Computed values

Task: estimate the r2SCAN-D4/SMD//B3LYP-D4 result for the oxidation of the Si–C bond in low-k OSG (modeled as a Si(OSiH$_{3}$)$_{2}$(OH)-CH$_{3}$ cluster) by H$_{2}$SO$_{5}$ in water (stepwise oxidation mechanism, with 3 additional explicit waters, etchant as a preformed complex at 1 M) (remark: this method missed its lab check).
Answer: Gibbs energy of the reactant complex relative to the separated reactants (25 °C) 16.2 kJ/mol, Gibbs energy of the first transition state relative to the separated reactants (Si-O forms and H transfer, 25 °C) 71.2 kJ/mol, Gibbs energy of the intermediate relative to the separated reactants (adduct, 25 °C) 71.4 kJ/mol, Gibbs energy of the second transition state relative to the separated reactants (C-O forms, Si-C breaks, O-O breaks and 2 H transfers, 25 °C) 110.2 kJ/mol and Gibbs energy of the product complex relative to the separated reactants (25 °C) -312.2 kJ/mol

Q: What does TASK give for a regular Si atom (as a self-trapping site) near the interface of HfO2/SiO2 on Si(110) (0.2 Å into the amorphous HfO2 from interface 3, the second interface of SiO2 with HfO2, at a site bonded to 4 O) (remark: one site in one model; shallow levels aren't counted)?
A: The stable charge across the gap of Si is 0.00 e.

Q: What does ωB97M-V//ωB97X-D3(BJ) give for gas-phase ligand exchange between InF$_{3}$ and SiH(CH$_{3}$)$_{3}$ to form InHF$_{2}$ and SiF(CH$_{3}$)$_{3}$?
A: The Eckart tunneling factor at the highest transition state (100 °C) is 1, the Eckart tunneling factor at the highest transition state (200 °C) is 1, the Eckart tunneling factor at the highest transition state (300 °C) is 1 and the Eckart tunneling factor at the highest transition state (400 °C) is 1.

Q: What does PBEsol on HSE06 geometries give for vanadium incorporated on the gallium sublattice in cubic GaAs (charge -1, spin 3/2, about C3v symmetry, nucleus: As with 4 Ga at 2.44 to 2.45 Å, 6.31 Å from the atom with the most spin, mean of 3 alike)?
A: The net spin on the atom (in its Voronoi cell) is 0.012 electrons.

Q: What does r2SCAN+rVV10 give for the etch step (*Si)SiF3 + Br(g) → *Si• + SiBrF3(g) (Br• breaking the last Si-Si back bond; once the site has reacted with 2 F2) on Si(100)-(2×1):F with one F on each dimer atom (1.18 nm² surface cell) (remark: this method missed its lab check on barriers; a barrierless path may exist; semilocal DFT tends to lower or remove radicals' barriers)?
A: The activation barrier (from the adsorbed state) is 0.31 eV.

Q: What does r²SCAN give for interstitial H near Si$_{3}$N$_{4}$ on polar GaN faces (Ga-face (0001) GaN against a-Si$_{3}$N$_{4}$, interface 1, 1.0 Å into the amorphous side, neighbours 1 N (charge +1) or 1 Si (charge -1)) (remark: one site in one model; the defect moves or rebonds away from this site; the same calculation in HSE06 missed its lab check)?
A: The transition level above valence band of GaN (+1/-1) is 2.23 eV.

Q: What does PW6B95-D3(BJ)//ωB97X-D3(BJ) give for the product complex of the gas-phase ligand exchange Cu(dmap)2 + BCl3 → Cu(dmap)Cl + BCl2OCH(CH2N(CH3)2)(CH3) (doublet; dmap: 1-dimethylamino-2-propoxide) (remark: not checked against measurements)?
A: The enthalpy at 298 K relative to the separated reactants is -209.8 kJ/mol.

Task: estimate the HSE06 on r2SCAN geometries result for an O vacancy holding one H (charge 0; as H on metal; the missing O was bonded to 1 In and 2 Zn; nearest metals Zn at 1.6 Å, Zn at 2.0 Å, In at 2.1 Å, Zn at 3.8 Å and In at 4.0 Å) in amorphous InGaZnO$_{4}$ with a low mass density of 5.24 g cm⁻³ (remark: not checked against measurements; a learned potential made the glass; it may ionize in a larger cell; this form is never the stable one in HSE06).
Answer: standard deviation of the whole ESR pattern from In, Ga and H hyperfine splittings 737.2 mT, standard deviation of the whole ESR pattern from In, Ga and H hyperfine splittings (without the nucleus that adds most) 29.4 mT and participation ratio of the spin (as a share of a cell of about 170 atoms) 0.026

Q: What does optB88-vdW//rev-vdW-DF2 give for the elementary reaction *Al(Me-amd)(C$_{2}$H$_{5}$)$_{2}$ → *Al(Me-amd)(C$_{2}$H$_{5}$) + *C$_{2}$H$_{5}$ on RuAl(110) (Al/Ru termination) (Me-amd: N,N'-dimethylacetamidinate) (remark: the same calculation in rev-vdW-DF2 missed its lab check)?
A: The activation barrier from the adsorbed reactant is 0.42 eV and the energy of the transition state relative to the gas-phase reactant is -1.89 eV.

Q: What does r2SCAN+rVV10 give for the band of the O-H stretch of weakly hydrogen-bonded OH bonded to two Al (one mode per cell) at the reacting site after the step O-H* + SiPh(OMe)3 → O-SiPh(OMe)2* + MeOH on hydroxylated α-Al2O3(0001), with 15.3 bridging OH per nm² (1.4 nm² cell) (remark: such values missed their lab check in r2SCAN+rVV10; the product may have lower forms)?
A: The harmonic wavenumber is 3793 cm-1 and the harmonic wavenumber with D in place of H is 2761 cm-1.

Task: estimate the PBE0-D3(BJ)//ωB97X-D3(BJ) result for the gas-phase dissociative ionization e⁻ + BCl2(iPr-amd) → BCl2 + iPr-amd⁺ (rearranged) + 2 e⁻ (iPr-amd: N,N'-diisopropylacetamidinato) (remark: not checked against measurements).
Answer: thermochemical threshold energy at 0 K 10.90 eV

Task: estimate the harmonic transition-state theory on RPBE//rev-vdW-DF2 result for Rh(CH$_{2}$CHCH$_{2}$)$_{3}$* → Rh(CH$_{2}$CHCH$_{2}$)$_{2}$* + CH$_{2}$CHCH$_{2}$* on Rh(111) with 3.2 CH$_{2}$CHCH$_{2}$/nm² preadsorbed (surface cell area 1.57 nm²) (remark: only an estimate, as no saddle converged; may be too fast, as any rise to the separated fragments isn't counted).
Answer: log10 of the reaction probability per collision from the gas (300 °C, if the layer doesn't block it) -34.7

Task: estimate the r2SCAN with semicore states result for a Zn atom (bonded to 5 O at 2.01 to 2.40 Å) in a-InGaZnO (In:Ga:Zn = 2:1:2) (quenched, defect-free, sample ID 5) (remark: such values missed their lab check; a learned potential made the glass).
Answer: quadrupole coupling C_Q of ⁶⁷Zn 18.0 MHz

Q: What does LAK on r2SCAN geometries give for BP (F-43m) with S on 6.25% of the P sites (2.7×10²¹ cm⁻³) (periodic array of neutral dopants, at the undoped r2SCAN lattice, no spin-orbit coupling) (remark: not checked against measurements)?
A: The band velocity relative to the undoped band's (corrected for the array's band folding, at the Fermi surface) is 0.97, the spectral weight kept by the unfolded band (at the Fermi surface) is 92 %, the share of the band on S (at the Fermi surface) is 7.5 % and the share of the band on the replaced atom before doping (at the Fermi surface) is 4.0 %.

Task: estimate the HSE06-D3(BJ)//r2SCAN+rVV10 result for the reaction Cu* + Cl* + Htfac(g) → Cu(tfac)* + HCl(g) (tfac = trifluoroacetylacetonate) at a top Cu atom (originally bonded to 3 Cl) on CuCl(110) (1.60 nm² cell) (remark: not checked against measurements; the whole slab distorted, so it may not be the real surface).
Answer: reaction energy of the ligand's uptake 0.91 eV

Q: What does r²SCAN give for Ti$_{i}$ in ordered Ga$_{0.75}$Al$_{0.25}$P (P-43m) (ordered alloy) (remark: a lower state may be missing; the spin is unsure)?
A: The local moment on the Ti atom (charge +3, in its PAW sphere) is 0.63 μB, the local moment on the Ti atom (charge +2, in its PAW sphere) is 1.35 μB, the local moment on the Ti atom (charge +1, in its PAW sphere) is 1.73 μB, the local moment on the Ti atom (charge 0, in its PAW sphere) is 1.38 μB and the local moment on the Ti atom (charge -1, in its PAW sphere) is 1.00 μB.

Task: estimate the rev-vdW-DF2 result for the reaction IrCl(CO)3* + Al* → Ir(CO)3* + AlCl* on Al/Ir-terminated IrAl(110) precovered with 3.9 Al per nm² (surface cell area 1.02 nm²) (remark: this method missed its lab check on clean surfaces' barriers; only an estimate, as no saddle converged; the clean surface's cell may differ in width; the clean surface's value is doubtful; the top lies below the separated reactants or products).
Answer: energy of the transition state less that on the clean surface, both relative to the gas 0.62 eV

Q: What does RPBE//rev-vdW-DF2 give for the elementary step NH$_{2}$N* + * → NH$_{2}$* + N* on Ir(100) (remark: not checked against measurements)?
A: The reaction energy (each species adsorbed separately) is -1.01 eV.

Q: What does transition-state theory on ωB97M-V//r2SCAN+rVV10 give for the reaction O-Fe(C5H5)* + H2 → O-FeH* + CpH (co-reactant's ligand exchange; following O-H* + FeCp2 → O-Fe(C5H5)* + CpH; the grafted Fe is bonded to one O and one OH of the surface) on α-cristobalite SiO2(101) with 4.9 single silanols per nm² (1.63 nm² cell) (remark: r2SCAN+rVV10 missed its lab check on barriers)?
A: The log10 of the rate of crossing the barrier in s⁻¹ (from the gas at 1 Torr, per free site, 100 °C) is -14.8, the log10 of the rate of crossing the barrier in s⁻¹ (from the gas at 1 Torr, per free site, 200 °C) is -10.9, the log10 of the rate of crossing the barrier in s⁻¹ (from the gas at 1 Torr, per free site, 300 °C) is -8.3 and the log10 of the rate of crossing the barrier in s⁻¹ (from the gas at 1 Torr, per free site, 400 °C) is -6.6.

Q: What does r²SCAN give for interstitial N at the coincidence interface of Si-terminated CoSi2(111) with bcc Ta(110) (1 solute per 1.22 nm², 5:8 surface unit cell match, twist angle 24.7°, Ta strain 0.5% and -1.5%) (remark: not checked against measurements; an idealized interface, with no sites tried inside the Ta)?
A: The segregation energy from its most stable form, which pushes one Co off its site into an interstice, in bulk CoSi2 (negative if bound) (most stable site) is -3.53 eV.

Q: What does r2SCAN+rVV10 give for the reaction SiH4 → SiH3* + H* (dissociative adsorption) on clean rhenium (0001) surface (1.05 nm² surface cell)?
A: The Si-H distance at the transition state (a bond that the reaction breaks) is 2.20 Å and the lower bound on the transition state's imaginary frequency is 469 cm-1.

Task: estimate the rev-vdW-DF2 result for the surface reaction Al(CH3)2(ads) + WBr5(ads) → Al(CH3)2Br(ads) + WBr4(ads) on W(110) (remark: this method missed its lab check; the saddle is mainly another motion than the bond's breaking; a reactant or product has no intact minimum; further bonds break past the saddle).
Answer: activation barrier from the separately adsorbed reactants 0.15 eV

Task: estimate the r2SCAN+rVV10 result for a shorted ferroelectric capacitor with P4mm KNbO$_{3}$(001) meeting the terminal Rh plane of RhAl(001) at both interfaces (16 cation planes thick, ending in NbO2 below and KO above, CsCl-type RhAl strained to fit the film, abrupt single-domain model, polarized toward the top interface, reached by spontaneous reversal from the opposite polarity) (remark: not checked against measurements; the electrode is strained by up to 5.6%; carriers spilled into the film in r2SCAN+rVV10, so barriers and fields reflect a pinned band edge, not the interface).
Answer: out-of-plane zero-field polarization of the structure in the film's middle 35.4 μC/cm²

Q: What does G0W0@ωB97X-D3(BJ)//ωB97X-D3(BJ) give for gaseous Bi(SiH3) (name: (silyl)bismuth) (remark: not checked against measurements)?
A: The binding energy of occupied level 1 (counted from the highest, with levels of like energy grouped) is 8.4 eV, the binding energy of occupied level 2 (counted from the highest, with levels of like energy grouped) is 9.2 eV, the binding energy of occupied level 3 (counted from the highest, with levels of like energy grouped) is 9.7 eV, the binding energy of occupied level 4 (counted from the highest, with levels of like energy grouped) is 12.5 eV, the binding energy of occupied level 5 (counted from the highest, with levels of like energy grouped) is 16.3 eV and the binding energy of occupied level 6 (counted from the highest, with levels of like energy grouped) is 17.1 eV.